First-principles data

| compound | symmetry | system | theory | remark | result |
|---|---|---|---|---|---|
| CuV3 | Cmmm | (010) face, film thickness 3.9 Å | DFT-HSE06 | - | computed energy gap 0.00 eV |
| Ag4Sr | I4/mmm | neutral vacant Ag site (5-fold site), supercell size: 25 atoms, chemical potential limit: Ag-rich | DFT-PBEsol | - | formation enthalpy 0.61 eV |
| Ag2PdCoF6 | P-1 | - | EV93 | - | maximum local spin moment 2.723 μ_B |
| Ca2Cu3O5 | Cmmm | - | DFT-PBEsol | - | formation energy -1.58 eV/atom |
| Al3Cu2Ir2Ni | Cmm2 | - | r²SCAN+rVV10+SOC | - | density of states within about 0.4 eV of the Fermi energy 0.493 states/eV per atom |
| Cu6NiZn | P4/mmm | - | mBEEF | doubtful: it includes the strain energy of another functional's geometry | formation energy -0.02 eV/atom |
| BaInRh2 | P63/mmc | - | PBEsol+DMFT | - | computed energy gap 0.00 eV |
| Mo3N2 | R-3c | (10-11) face, film thickness 6.2 Å | DFT-HSE06 | doubtful: it includes the strain energy of another functional's geometry | specific surface energy 2.20 J/m^2 |
| AlCl6Co | - | neutral vacant Cl site in a sheet, calculated in a cell of 32 atoms | DFT-PBEsol | - | total magnetization of the cell 1 μ_B; maximum local spin moment 0.910 μ_B |
| MgZn4Zr5 | P4/mmm | (101) face, film thickness 9.7 Å | DFT-PBEsol | - | density of states within about 0.2 eV of the Fermi energy 1.036 states/eV per atom |
| Al4AsCdSb3Se | Pm | - | B1WC | - | energy at which optical absorption first reaches 10 per micrometre 2.805 eV; 589 nm reflectivity 31.06 %; refractive index at 589 nm 3.514; extinction coefficient k at 589 nm 0.109; refractive index at 193 nm 1.301; extinction coefficient k at 193 nm 2.633 |
| Hg3S2Se | P3m1 | (11-20) face, film thickness 6.3 Å | DFT-HSE06 | - | computed energy gap 1.58 eV |
| Co3GaHf3 | Cmcm | neutral antisite Hf on the Ga sublattice, calculated in a cell of 42 atoms | DFT-HSE06 | - | density of states within about 0.4 eV of the Fermi energy 0.527 states/eV per atom |
| AlC3Y3 | Pmma | B-on-C substitution (next to 1 Al), on 1 of 12 sublattice sites | DFT-r2SCAN | - | substitution energy E_sub 1.14 eV |
| As4CdGeSiZn | I-4 | - | PET-MAD-S 1.6+D3(BJ) (machine-learned potential) | - | mean atomic volume 22.9 Å^3/atom |
| IrMo8Nb4Rh3 | Cm | - | DFT-r2SCAN | - | mean atomic volume 15.8 Å^3/atom |
| BiPt2Sn | P-6m2 | (11-20) face, film thickness 8.5 Å | HSE12s | doubtful | density of states within about 0.2 eV of the Fermi energy 0.476 states/eV per atom |
| MgTi4N5 | Immm | (001) surface, 14.9 Å film | HISS | - | computed energy gap 0.00 eV |
| MoSi3V2Zr3 | Amm2 | - | DFT-r2SCAN | - | ρ 6.126 g/cm³; mean distance to the closest neighbouring atom 2.626 Å; unit-cell parameter a 3.550 Å; unit-cell parameter b 12.11 Å; c 7.007 Å; V–neighbour distance averaged over the 12 closest atoms 2.886 Å |
| ZrCo3Si2 | P6/mmm | neutral Co-on-Zr antisite, 36-atom cell, from the pure elements | SOGGA11 | doubtful: it includes the strain energy of another functional's geometry | formation enthalpy 2.74 eV |
| BaMo6Te8 | R-3 | neutral vacant Te site (4-fold site), 30-site supercell, all Δμ = 0 relative to the elemental phases | MS-PBEl | doubtful: it includes the strain energy of another functional's geometry | formation enthalpy 2.71 eV |
| Fe2MnNi | P3m1 | (11-20) face, film thickness 3.7 Å | DFT-r2SCAN | doubtful: the cells may differ in a second way, such as a distortion that only some of them made, so their differences needn't come from the stated change | mean distance to the closest neighbouring atom 2.391 Å; geometric slab thickness excluding atomic radii 2.933 Å; closest atom–atom distance 2.279 Å |
| La3V2N6 | I4/mmm | (101) surface, 11.4 Å film | DFT-r2SCAN | - | density of states within about 0.2 eV of the Fermi energy 0.268 states/eV per atom |
| BrClO2Sc2 | Pmm2 | ultrathin sheet, 2 ML | HSE06+D3 | - | computed lowest direct bandgap 4.925 eV; direction-averaged hole mass mh (harmonic mean) 1.062 m_e |